DFT results

The H_i–Ti_Al complex in aluminum nitride (charge -2, spin 1, about Cs symmetry, nucleus: Al with 4 N at 1.84 to 1.93 Å, 3.04 Å from the atom with the most spin, mean of 2 alike) was studied in HSE06 (remark: the isotropic part lacks core polarization), where its principal ²⁷Al hyperfine value (smallest in size) equals -0.06 MHz, its principal ²⁷Al hyperfine value (middle in size) equals -2.63 MHz and its principal ²⁷Al hyperfine value (largest in size) equals -3.18 MHz.

A Ni_i center in sapphire (aluminum oxide) (charge -1, spin 1/2, about C1 symmetry, nucleus: Al with 6 O at 1.91 to 2.01 Å and 1 Ni at 2.22 Å, 2.22 Å from the atom with the most spin) was studied in HSE06 (remark: this charge is never the stable one; the isotropic part lacks core polarization), where its principal ²⁷Al hyperfine value (smallest in size) equals 154 MHz, its principal ²⁷Al hyperfine value (middle in size) equals 154 MHz and its principal ²⁷Al hyperfine value (largest in size) equals 175 MHz.